Simulation summary

HISS run on an O vacancy in amorphous Ga-Sn oxide (Ga:Sn = 1:1), 12 sampled sites that can trap electrons, Fermi level at the conduction band minimum (remark: a learned potential made the glass; not checked against measurements) finished: site fraction with stable q = 0 = 67 %, site fraction with stable q = +2 = 33 %